Relaxed structures from a DFT study of interstitial Na at the perfect basal screw dislocation in GaN (P63mc)

They can include metastable forms and reference structures, such as a clean host or a free molecule. Learned potentials proposed many of the starting structures, and made any amorphous part.

The defect in the perfect supercell (Ga288N288Na, charge +1), relaxed in r2SCAN:
577
Lattice="16.5425 -15.5511 0 16.5425 15.5511 0 0 0 12.7345" pbc="T T T"
Ga 12.861 -10.37 -0.001
N 12.867 -8.419 0
N 18.38 -8.414 -0.001
N 23.894 -8.416 0
Ga 9.194 -7.784 0
Ga 20.219 -7.772 -0.001
N 9.197 -5.831 -0.001
N 14.707 -5.824 -0.001
N 20.218 -5.824 0
N 25.73 -5.827 0
Ga 12.869 -5.188 -0.001
Ga 18.381 -5.183 0
Ga 23.893 -5.185 0
N 12.871 -3.235 -0.001
N 18.381 -3.233 0
N 23.892 -3.234 0
N 29.404 -3.236 0
Ga 14.709 -2.595 0
Ga 20.218 -2.593 0
Ga 25.728 -2.596 0
N 3.669 -0.628 0.014
N 14.71 -0.643 0
N 20.219 -0.641 0
N 25.729 -0.643 0.001
N 31.245 -0.645 -0.001
Ga 18.382 -0.002 0
Ga 23.89 -0.003 0.001
Ga 29.398 -0.007 0
N 12.87 1.948 -0.001
N 18.381 1.951 0
N 23.892 1.95 0
Ga 14.709 2.588 0
Ga 20.218 2.589 0
Ga 25.728 2.588 0
N 9.193 4.54 0
N 14.705 4.541 0
N 20.219 4.544 0.001
N 25.732 4.541 0
Ga 12.868 5.178 0
Ga 18.381 5.18 0
Ga 23.894 5.179 0
N 12.865 7.131 0
N 18.381 7.136 0.001
N 23.896 7.134 0
Ga 9.191 7.773 0
Ga 14.702 7.767 0.001
Ga 20.219 7.771 0
N 14.7 9.721 0.003
N 20.219 9.731 0.001
Ga 12.861 10.36 0
Ga 18.379 10.36 -0.001
Ga 14.696 12.948 -0.001
N 15.595 -13.601 1.592
Ga 17.387 -12.91 1.592
N 11.947 -11.012 1.592
N 17.455 -10.989 1.592
Ga 15.606 -10.355 1.592
Ga 21.148 -10.358 1.592
N 10.112 -8.421 1.592
N 15.622 -8.411 1.592
N 21.138 -8.414 1.592
Ga 11.949 -7.78 1.592
Ga 17.46 -7.772 1.592
Ga 22.978 -7.774 1.592
N 6.437 -5.823 1.592
N 11.952 -5.828 1.592
N 17.463 -5.824 1.592
N 22.975 -5.824 1.592
Ga 10.115 -5.193 1.592
Ga 15.625 -5.185 1.592
Ga 21.137 -5.184 1.592
Ga 26.648 -5.188 1.592
N 4.607 -3.222 1.592
N 10.116 -3.238 1.592
N 15.626 -3.234 1.592
N 21.136 -3.233 1.592
N 26.648 -3.235 1.592
Ga 6.474 -2.649 1.592
Ga 11.956 -2.598 1.592
Ga 17.463 -2.593 1.592
Ga 22.973 -2.594 1.592
Ga 28.483 -2.599 1.592
N 6.552 -0.691 1.592
N 0.932 -0.627 1.592
N 11.959 -0.645 1.592
N 17.464 -0.641 1.592
N 22.974 -0.642 1.592
N 28.486 -0.645 1.592
Ga 4.789 -0.104 1.592
Ga 10.127 -0.006 1.592
Ga 15.628 -0.003 1.592
Ga 21.136 -0.002 1.592
Ga 26.645 -0.005 1.592
Ga 32.156 -0.005 1.592
Na 2.759 0.929 1.593
N 4.634 1.942 1.592
N 10.115 1.946 1.592
N 26.648 1.948 1.592
N 15.626 1.95 1.592
N 21.137 1.951 1.592
Ga 6.462 2.598 1.592
Ga 11.955 2.587 1.592
Ga 17.463 2.589 1.592
Ga 22.974 2.589 1.592
Ga 28.482 2.587 1.592
N 6.438 4.545 1.592
N 11.948 4.54 1.592
N 17.462 4.543 1.592
N 22.975 4.543 1.592
Ga 10.113 5.181 1.592
Ga 15.625 5.178 1.592
Ga 21.137 5.181 1.592
Ga 26.65 5.178 1.592
N 10.108 7.132 1.592
N 15.624 7.133 1.592
N 21.138 7.137 1.592
Ga 11.946 7.77 1.592
Ga 17.461 7.771 1.592
Ga 22.977 7.77 1.592
N 11.944 9.723 1.592
N 17.461 9.731 1.592
Ga 15.619 10.359 1.592
Ga 21.141 10.361 1.592
N 15.621 12.318 1.592
Ga 17.454 12.95 1.592
N 18.362 -13.609 3.214
Ga 14.685 -12.96 3.193
N 14.703 -11.01 3.185
N 20.221 -10.989 3.188
Ga 12.861 -10.37 3.185
Ga 18.375 -10.357 3.191
N 12.867 -8.419 3.184
N 18.38 -8.413 3.184
N 23.894 -8.416 3.184
Ga 9.194 -7.784 3.184
Ga 14.703 -7.774 3.186
Ga 20.219 -7.772 3.185
N 9.197 -5.831 3.184
N 14.707 -5.824 3.184
N 20.218 -5.824 3.184
N 25.73 -5.827 3.184
Ga 7.361 -5.202 3.189
Ga 12.869 -5.188 3.184
Ga 18.381 -5.183 3.184
Ga 23.893 -5.185 3.184
N 7.368 -3.248 3.194
N 12.871 -3.235 3.184
N 18.381 -3.233 3.184
N 23.892 -3.234 3.183
N 29.404 -3.236 3.184
Ga 3.68 -2.601 3.187
Ga 9.207 -2.604 3.187
Ga 14.709 -2.595 3.184
Ga 20.218 -2.593 3.184
Ga 25.728 -2.596 3.184
N 3.669 -0.627 3.169
N 9.22 -0.649 3.191
N 14.71 -0.643 3.184
N 20.219 -0.641 3.183
N 25.729 -0.643 3.183
N 31.245 -0.645 3.185
Ga 7.403 -0.004 3.209
Ga 12.875 -0.005 3.185
Ga 18.382 -0.002 3.183
Ga 23.891 -0.003 3.183
Ga 29.398 -0.007 3.184
N 7.364 1.945 3.187
N 12.87 1.948 3.184
N 29.4 1.946 3.186
N 18.381 1.951 3.183
N 23.892 1.95 3.183
Ga 3.714 2.642 3.246
Ga 9.206 2.589 3.185
Ga 14.709 2.588 3.184
Ga 20.218 2.589 3.183
Ga 25.728 2.588 3.184
N 9.193 4.54 3.184
N 14.705 4.541 3.183
N 20.219 4.543 3.183
N 25.732 4.541 3.184
Ga 7.359 5.185 3.186
Ga 12.868 5.178 3.184
Ga 18.381 5.18 3.183
Ga 23.894 5.179 3.183
N 12.865 7.131 3.183
N 18.381 7.136 3.183
N 23.896 7.134 3.184
Ga 9.191 7.773 3.184
Ga 14.702 7.767 3.183
Ga 20.219 7.771 3.183
N 14.7 9.721 3.181
N 20.219 9.731 3.183
Ga 12.861 10.36 3.184
Ga 18.379 10.36 3.184
N 18.376 12.328 3.19
Ga 14.696 12.948 3.185
Ga 1.74 -0.105 3.345
N 15.614 -13.606 4.78
Ga 17.445 -12.951 4.794
N 11.946 -11.012 4.776
N 17.458 -11.006 4.779
Ga 15.617 -10.365 4.778
Ga 21.147 -10.354 4.788
N 10.111 -8.42 4.776
N 15.623 -8.416 4.776
N 21.138 -8.411 4.777
Ga 11.948 -7.78 4.776
Ga 17.46 -7.773 4.777
Ga 22.978 -7.773 4.776
N 6.434 -5.829 4.777
N 11.952 -5.828 4.776
N 17.463 -5.824 4.776
N 22.975 -5.824 4.775
Ga 10.115 -5.192 4.777
Ga 15.625 -5.185 4.776
Ga 21.137 -5.184 4.776
Ga 26.648 -5.189 4.776
N 4.597 -3.233 4.775
N 10.118 -3.239 4.779
N 15.626 -3.234 4.776
N 21.136 -3.233 4.775
N 26.647 -3.236 4.775
Ga 6.44 -2.603 4.777
Ga 11.956 -2.598 4.777
Ga 17.464 -2.593 4.775
Ga 22.973 -2.594 4.775
Ga 28.482 -2.599 4.776
N 6.437 -0.645 4.771
N 11.96 -0.645 4.778
N 17.464 -0.641 4.775
N 22.973 -0.642 4.774
N 28.483 -0.645 4.775
Ga 4.601 -0.005 4.778
Ga 10.129 -0.005 4.784
Ga 15.628 -0.003 4.776
Ga 21.136 -0.002 4.775
Ga 26.643 -0.005 4.775
Ga 32.115 -0.005 4.798
N 4.61 1.949 4.796
N 10.116 1.947 4.778
N 15.626 1.95 4.775
N 26.646 1.948 4.776
N 21.137 1.951 4.775
Ga 6.453 2.591 4.783
Ga 11.955 2.588 4.776
Ga 17.463 2.588 4.775
Ga 22.973 2.589 4.775
Ga 28.48 2.588 4.777
N 6.435 4.541 4.776
N 11.948 4.54 4.775
N 17.462 4.543 4.775
N 22.975 4.542 4.775
Ga 10.112 5.18 4.776
Ga 15.624 5.178 4.775
Ga 21.137 5.179 4.775
Ga 26.649 5.179 4.776
N 10.108 7.132 4.776
N 15.622 7.133 4.775
N 21.138 7.134 4.774
Ga 11.946 7.769 4.775
Ga 17.46 7.768 4.775
Ga 22.977 7.767 4.776
N 11.944 9.722 4.775
N 17.459 9.726 4.775
Ga 15.613 10.347 4.777
Ga 21.141 10.359 4.777
N 15.605 12.301 4.779
Ga 17.44 12.9 4.803
N 0.857 -0.693 4.868
N 18.379 -13.606 6.372
Ga 14.691 -12.961 6.372
N 14.702 -11.011 6.368
N 20.217 -11.01 6.368
Ga 12.862 -10.37 6.368
Ga 18.38 -10.364 6.37
N 12.867 -8.419 6.368
N 18.381 -8.416 6.368
N 23.894 -8.419 6.368
Ga 9.191 -7.782 6.367
Ga 14.704 -7.777 6.368
Ga 20.218 -7.772 6.37
N 9.193 -5.828 6.367
N 14.707 -5.826 6.368
N 20.218 -5.823 6.368
N 25.73 -5.828 6.367
Ga 7.356 -5.192 6.368
Ga 12.87 -5.188 6.368
Ga 18.381 -5.183 6.368
Ga 23.893 -5.186 6.367
N 7.356 -3.236 6.368
N 12.872 -3.236 6.369
N 18.381 -3.233 6.367
N 23.89 -3.234 6.367
N 29.398 -3.24 6.369
Ga 3.676 -2.604 6.369
Ga 9.197 -2.6 6.368
Ga 14.709 -2.595 6.368
Ga 20.219 -2.593 6.367
Ga 25.727 -2.597 6.367
N 31.22 -0.651 6.38
N 3.671 -0.645 6.365
N 9.195 -0.645 6.367
N 14.711 -0.643 6.368
N 20.219 -0.641 6.367
N 25.726 -0.644 6.366
Ga 1.837 -0.004 6.403
Ga 7.36 -0.007 6.37
Ga 12.876 -0.004 6.37
Ga 18.382 -0.002 6.367
Ga 23.889 -0.003 6.366
Ga 29.385 -0.006 6.373
N 7.36 1.945 6.371
N 12.871 1.948 6.368
N 23.891 1.95 6.367
N 29.401 1.947 6.369
N 18.381 1.951 6.367
Ga 3.676 2.592 6.38
Ga 9.2 2.587 6.369
Ga 14.709 2.587 6.367
Ga 20.219 2.588 6.367
Ga 25.727 2.588 6.367
N 9.191 4.539 6.367
N 14.705 4.54 6.367
N 20.219 4.542 6.367
N 25.732 4.541 6.367
Ga 7.357 5.182 6.369
Ga 12.868 5.177 6.367
Ga 18.381 5.178 6.367
Ga 23.893 5.178 6.367
N 12.864 7.13 6.367
N 18.381 7.133 6.366
N 23.896 7.132 6.367
Ga 9.19 7.772 6.367
Ga 14.701 7.764 6.368
Ga 20.22 7.766 6.367
N 14.698 9.718 6.37
N 20.222 9.722 6.367
Ga 18.382 10.345 6.372
Ga 12.859 10.357 6.368
N 18.384 12.3 6.378
Ga 14.688 12.945 6.372
N 15.618 -13.606 7.959
Ga 17.452 -12.959 7.959
N 11.945 -11.011 7.959
N 17.46 -11.01 7.959
Ga 15.62 -10.368 7.959
Ga 21.14 -10.367 7.959
N 10.11 -8.419 7.959
N 15.624 -8.418 7.959
N 21.137 -8.417 7.959
Ga 11.947 -7.78 7.959
Ga 17.46 -7.774 7.959
Ga 22.976 -7.776 7.959
N 6.435 -5.827 7.959
N 11.95 -5.827 7.959
N 17.463 -5.825 7.959
N 22.974 -5.826 7.959
Ga 10.113 -5.19 7.959
Ga 15.625 -5.185 7.959
Ga 21.138 -5.183 7.959
Ga 26.646 -5.19 7.959
N 4.597 -3.236 7.959
N 10.113 -3.236 7.959
N 15.627 -3.234 7.959
N 21.136 -3.232 7.959
N 26.643 -3.237 7.959
Ga 6.438 -2.602 7.959
Ga 11.953 -2.598 7.959
Ga 17.464 -2.593 7.959
Ga 22.973 -2.594 7.959
Ga 28.477 -2.6 7.959
N 0.903 -0.655 7.959
N 6.434 -0.646 7.959
N 11.952 -0.644 7.959
N 17.465 -0.641 7.959
N 22.974 -0.642 7.959
N 28.471 -0.647 7.959
Ga 4.601 -0.008 7.959
Ga 10.117 -0.006 7.959
Ga 15.629 -0.003 7.959
Ga 21.136 -0.002 7.959
Ga 26.636 -0.005 7.959
Ga 32.149 -0.008 7.959
N 4.599 1.944 7.959
N 10.115 1.946 7.959
N 26.645 1.948 7.959
N 15.626 1.95 7.959
N 21.136 1.951 7.959
Ga 6.439 2.588 7.959
Ga 11.954 2.587 7.959
Ga 17.464 2.588 7.959
Ga 22.973 2.588 7.959
Ga 28.479 2.589 7.959
N 6.433 4.539 7.959
N 11.948 4.539 7.959
N 17.463 4.542 7.959
N 22.976 4.541 7.959
Ga 10.112 5.179 7.959
Ga 15.624 5.176 7.959
Ga 21.138 5.178 7.959
Ga 26.649 5.179 7.959
N 10.107 7.131 7.959
N 15.621 7.129 7.959
N 21.139 7.132 7.959
Ga 11.945 7.768 7.959
Ga 17.459 7.762 7.959
Ga 22.977 7.769 7.959
N 11.942 9.721 7.959
N 17.457 9.716 7.959
Ga 15.618 10.353 7.959
Ga 21.141 10.358 7.959
N 15.617 12.309 7.959
Ga 17.454 12.94 7.959
N 18.379 -13.606 9.546
Ga 14.691 -12.961 9.546
Ga 18.38 -10.364 9.548
Ga 14.704 -7.777 9.55
Ga 20.218 -7.772 9.549
Ga 7.356 -5.192 9.55
N 7.356 -3.236 9.55
N 12.872 -3.236 9.549
N 29.398 -3.24 9.55
Ga 3.676 -2.604 9.549
Ga 9.197 -2.6 9.55
N 31.22 -0.651 9.539
N 14.711 -0.643 9.55
Ga 1.837 -0.004 9.515
Ga 7.36 -0.007 9.547
Ga 12.876 -0.004 9.548
Ga 29.385 -0.006 9.546
N 7.36 1.945 9.547
N 29.401 1.947 9.549
Ga 3.676 2.592 9.539
Ga 9.2 2.587 9.549
Ga 7.357 5.182 9.549
N 14.698 9.718 9.549
Ga 18.382 10.345 9.546
N 18.384 12.3 9.541
Ga 14.688 12.945 9.546
N 14.702 -11.011 9.55
N 20.217 -11.01 9.55
Ga 12.862 -10.37 9.55
N 12.867 -8.419 9.55
N 18.381 -8.416 9.55
N 23.894 -8.419 9.551
Ga 9.191 -7.782 9.55
N 9.193 -5.828 9.55
N 14.707 -5.826 9.55
N 20.218 -5.823 9.55
N 25.73 -5.828 9.552
Ga 12.87 -5.188 9.55
Ga 18.381 -5.183 9.55
Ga 23.893 -5.186 9.551
N 18.381 -3.233 9.551
N 23.89 -3.234 9.551
Ga 14.709 -2.595 9.55
Ga 20.219 -2.593 9.551
Ga 25.727 -2.597 9.552
N 3.671 -0.645 9.553
N 9.195 -0.645 9.55
N 20.219 -0.641 9.551
N 25.726 -0.644 9.553
Ga 18.382 -0.002 9.551
Ga 23.889 -0.003 9.552
N 12.871 1.948 9.55
N 23.891 1.95 9.551
N 18.381 1.951 9.551
Ga 14.709 2.587 9.551
Ga 20.219 2.588 9.551
Ga 25.727 2.588 9.551
N 9.191 4.539 9.551
N 14.705 4.54 9.551
N 20.219 4.543 9.551
N 25.732 4.541 9.551
Ga 12.868 5.177 9.551
Ga 18.381 5.178 9.552
Ga 23.893 5.178 9.551
N 12.864 7.13 9.551
N 18.381 7.133 9.552
N 23.896 7.132 9.55
Ga 9.19 7.772 9.551
Ga 14.701 7.764 9.55
Ga 20.22 7.766 9.551
N 20.222 9.722 9.551
Ga 12.859 10.357 9.55
N 15.614 -13.606 11.138
Ga 17.446 -12.952 11.125
N 11.946 -11.011 11.142
N 17.458 -11.006 11.139
Ga 15.617 -10.365 11.14
Ga 21.147 -10.354 11.13
N 10.111 -8.42 11.142
N 15.623 -8.416 11.142
N 21.138 -8.411 11.141
Ga 11.948 -7.78 11.142
Ga 17.46 -7.773 11.141
Ga 22.978 -7.773 11.142
N 6.434 -5.829 11.14
N 11.952 -5.828 11.142
N 17.463 -5.824 11.142
N 22.975 -5.824 11.143
Ga 10.115 -5.192 11.141
Ga 15.625 -5.185 11.142
Ga 21.137 -5.184 11.143
Ga 26.648 -5.189 11.143
N 4.598 -3.233 11.142
N 10.118 -3.239 11.139
N 15.626 -3.234 11.142
N 21.136 -3.233 11.143
N 26.647 -3.236 11.143
Ga 6.441 -2.603 11.141
Ga 11.956 -2.598 11.14
Ga 17.463 -2.593 11.143
Ga 22.973 -2.594 11.143
Ga 28.482 -2.599 11.143
N 0.857 -0.693 11.051
N 6.437 -0.645 11.146
N 11.96 -0.645 11.139
N 17.464 -0.641 11.143
N 22.973 -0.642 11.144
N 28.483 -0.645 11.144
Ga 4.601 -0.005 11.139
Ga 10.129 -0.005 11.134
Ga 15.628 -0.003 11.142
Ga 21.136 -0.002 11.143
Ga 26.643 -0.005 11.144
Ga 32.115 -0.005 11.12
N 4.61 1.949 11.122
N 10.116 1.947 11.14
N 15.626 1.95 11.143
N 26.646 1.948 11.142
N 21.137 1.951 11.143
Ga 6.453 2.591 11.135
Ga 11.955 2.588 11.142
Ga 17.463 2.588 11.143
Ga 22.973 2.589 11.143
Ga 28.48 2.588 11.141
N 6.435 4.541 11.143
N 11.948 4.54 11.143
N 17.462 4.543 11.143
N 22.975 4.542 11.143
Ga 10.113 5.18 11.142
Ga 15.624 5.178 11.143
Ga 21.137 5.179 11.143
Ga 26.649 5.179 11.142
N 10.108 7.132 11.143
N 15.623 7.133 11.143
N 21.138 7.134 11.144
Ga 11.946 7.769 11.143
Ga 17.46 7.768 11.143
Ga 22.977 7.767 11.142
N 11.944 9.722 11.143
N 17.459 9.726 11.143
Ga 15.613 10.347 11.142
Ga 21.141 10.359 11.141
N 15.605 12.301 11.139
Ga 17.44 12.9 11.115
Ga 1.741 -0.105 12.573
N 18.363 -13.609 12.704
Ga 14.685 -12.96 12.726
N 14.703 -11.01 12.733
N 20.221 -10.989 12.73
Ga 18.376 -10.357 12.727
Ga 14.703 -7.774 12.732
Ga 7.361 -5.202 12.728
N 7.368 -3.248 12.723
Ga 3.68 -2.601 12.73
Ga 9.207 -2.604 12.73
N 9.22 -0.649 12.727
Ga 7.403 -0.005 12.708
Ga 12.875 -0.005 12.733
N 7.364 1.945 12.731
N 29.4 1.946 12.732
Ga 3.714 2.641 12.672
Ga 9.206 2.59 12.732
Ga 7.359 5.186 12.732
N 18.377 12.328 12.728
